DFT results

Calculations on Rb2CuNiCl6 (P-3m1) (-1% biaxial strain in the (0001) plane) with GGA-PBEsol (remark: doubtful) yield a ΔE vs. the undeformed cell of 0.816 meV/atom and a half-trace of the in-plane stress tensor (compression negative) of -0.497 GPa.